Computed values

clean Si(001)-2×1, band of the bend of SiH bonded to Ge and two Si (2 modes per cell) at the reacting site after the step Si2H6(g) → Si2H5* + H* (at the two atoms of one dimer (bare Si and bare Ge)), 2.4 nm² cell
functional: DFT (PBEsol)
remark: the product may have lower forms
intensity-weighted centroid of the harmonic frequencies: 581 cm^-1